Calculated properties

- YBa$_{3}$Sb$_{2}$O$_{9}$ (space group P-3m1), neutral Y on the Ba site (site 1 of 2), 30-atom supercell: HSE06 (remark: doubtful: the cell's symmetry or starting geometry may have kept it from a lower structure) average DOS within approximately ±0.4 eV of the Fermi level 0.058 states/eV per atom
- VSrP$_{2}$O$_{8}$ (space group C2/m), Se atom occupying an O lattice site (site 2 of 3), 1 of 24 replaced: HSE06 calculated occupied-unoccupied gap 1.747 eV, total spin moment per cell 3 μB, largest local spin magnetic moment μ$_{spin}$ 0.861 μB
- InMg$_{3}$Co (space group P4/mmm): mBEEF E$_{f}$ 0.2 eV per atom
- ordered Zn$_{0.25}$Hg$_{0.75}$S$_{0.5}$Se$_{0.5}$ (space group C2): MACE-MPA-0 (machine-learned potential) transverse sound velocity v$_{t}$ of the polycrystalline aggregate 1.522 km s⁻¹, θ$_{D}$ from the mean sound velocity 169.8 K
- AlMo$_{4}$GeC$_{2}$ (space group P-6m2): LDA average DOS within approximately ±0.4 eV of the Fermi level 0.602 states/eV per atom
- La$_{3}$NPSb (001) surface (space group P2$_{1}$/m), 9.2 Å thick film: r²SCAN+SOC calculated energy band gap 0.3 eV
- Pt3Ag2 (space group I4/mmm): EAM (force field) lowest zone-center optical phonon frequency (negative if imaginary) 59.59 1/cm
- AgSb$_{3}$ (10-10) surface (space group R-3m), 12.1 Å thick film: r2SCAN E$_{surf}$ 0.4 J m⁻²